Calculations on a neutral Sn-on-Ga antisite (4-fold site) in Ba5Ga5Sn (P-6m2) (33-atom cell) with r2SCAN meta-GGA yield a mean outward shift of the defect site's first shell of neighbours of 0.144 Å and a largest shift of a host atom of 0.154 Å.
Calculations on the Zn_Ge⁰ defect in CaZnGe (P63/mmc, No. 194) (24-atom supercell, referenced to the pure elements) with vdW-DF3-opt2 (remark: doubtful: it includes the strain energy of another functional's geometry) yield a formation energy of 1.12 eV.
Calculations on the Al_Si defect in Ta2Ni2GeSi (Pmc21, No. 26) (1 out of 4) with HSE06 hybrid DFT (remark: doubtful: it includes the strain energy of another functional's geometry) yield a substitution energy of 1.18 eV.
Calculations on a (10-11)-oriented surface of Fe3SnGe (R-3m, No. 166) (17.0 Å thin film) with DFT (PBEsol) yield a mean distance to the nearest neighbour of 2.473 Å, a distance between the film's outermost nuclei of 15.94 Å and a shortest distance between two atoms of 2.361 Å.
With HSE06 hybrid DFT, we obtain for a thin (11-20)-oriented layer of Zr2InN (thickness t ≈ 10 Å (ordered-cell indices)) a theoretical band gap of 0.00 eV.
Calculations on a (10-10)-oriented surface of Zr6Ga2Al (P-62m, No. 189) (6.5 Å thin film) with HSEsol yield a density of states within about 0.2 eV of the Fermi level of 1.341 states/eV per atom.
Calculations on a (010)-oriented surface of Mg2CdZnSe4 (Cm, No. 8) (8.3 Å thin film) with DFT (PBEsol) yield an electron affinity of 3.87 eV.
Calculations on SrYPb6 (Fm-3m) with DFT-LDA yield a theoretical band gap of 0.00 eV.
With BEEF-vdW, we obtain for the (100) surface of NbTe4 (P4/mcc) (19.5 Å film) a work function of 4.94 eV.
With DFT (PBEsol), we obtain for In substituting for Sn in SnSi2As4 (P-42m) (1 in 4) a density of states within about 0.4 eV of the Fermi level of 0.225 states/eV per atom.
Calculations on the (10-10) surface of Ca6PdBi2 (P-62m) (14.5 Å film) with HSE06 hybrid DFT yield a work function of 2.87 eV.
Calculations on a thin (110)-oriented layer of NiSe (t ≈ 9 Å, outermost Se atoms replaced with S) with DFT (PBEsol) yield a work function of 4.92 eV.
With revTPSS, we obtain for Ba2AuSb (P4/mmm, No. 123) a density of states within about 0.4 eV of the Fermi level of 0.376 states/eV per atom.
Calculations on Zr4GaSnN2 (P-6m2) with DFT (PBEsol) yield a density of states within about 0.4 eV of the Fermi level of 0.407 states/eV per atom.
Calculations on Sn3Ge4C (R3m, No. 160) with revTPSS yield a theoretical band gap of 0.00 eV.
Calculations on P substituting for O (site 4 of 4) in K2ZnSi2O6 (C2221) (1 in 24) with r2SCAN meta-GGA yield a substitution energy of 5.82 eV.
Calculations on LiSrBi (P4/nmm, No. 129) with DFT (PBEsol) yield an elastic Debye temperature of 210.4 K.
With SevenNet-0 (machine-learned potential), we obtain for Y5SnSe4 (I4/m, No. 87) a volume of 25.6 Å³/atom.
With v2-sregTM, we obtain for a sheet of VPtS4 (C2/m) (2 layers) a work function of 6.04 eV.
Calculations on a (110)-oriented surface of La5NS4 (I4/mmm, No. 139) (5.7 Å thin film) with HSE06 hybrid DFT yield a density of states within about 0.2 eV of the Fermi level of 0.324 states/eV per atom.
With DFT (PBEsol), we obtain for Ge substituting for Al in CaAlB3O7 (Cmme) (1 in 4) a net spin moment of the cell of 1 μB and a largest spin moment on one atom of 0.259 μB.
With r2SCAN meta-GGA, we obtain for the B_Be defect in K2SrBe2F8 (R-3m, No. 166) (1 out of 8) a theoretical widest gap near the Fermi level of 7.973 eV and a theoretical gap between filled and empty levels of 0.000 eV.
With DFT (PBEsol), we obtain for a thin (001)-oriented layer of CaRhSn2 (t ≈ 15 Å, outermost Sn atoms replaced with Ga) a density of states within about 0.2 eV of the Fermi level of 0.424 states/eV per atom.
With BLYP, we obtain for a (100)-oriented surface of Ti3Al (Pmmn, No. 59) (9.2 Å thin film) a work function of 3.54 eV.